Crystal; Space group; System; Method; Remark; Minimum site-exchange energy of two unlike atoms [eV]
KTaTe2; P6_3/mmc; elements: metals; r2SCAN+rVV10; -; 4.87
GdTiNbO6; Pnc2; elements: metals; r²SCAN; -; 0.07
CsAgZrS3; Cmcm; elements: metals; r²SCAN; -; 0.72
Heusler Ru2MnSi; Fm-3m; elements: metals; r²SCAN; -; 1.00
CdIr2Se4; Fd-3m; elements: metals; r²SCAN; -; 2.62
Nb2Be17; C2/m; -; r²SCAN; -; 2.25
ThMgSbN; P63mc; -; r²SCAN; another defect is cheaper; 3.30
Cu3WSbSe3; R3m; elements: metals; r²SCAN; another defect is cheaper; 2.74
RbCu2TaTe4; Ama2; elements: metals; r2SCAN+rVV10; another defect is cheaper; 2.34
ThOs2P2; P3221; -; r2SCAN+rVV10; another defect is cheaper; 8.18
Ga2Te3; Cc; -; r2SCAN+rVV10; another defect is cheaper; 2.41
MgRe2N4; Pnnm; elements: metals; r2SCAN+rVV10; -; 7.46
CaPt2Al2; I4/mmm; elements: metals; r²SCAN; -; 2.10
MnAs; Fm-3m; elements: metals; r²SCAN; -; 3.59
RbMgBi; P4/nmm; elements: metals; r2SCAN+rVV10; -; 3.23
RbCuZrS3; Cmcm; elements: metals; r²SCAN; -; 2.23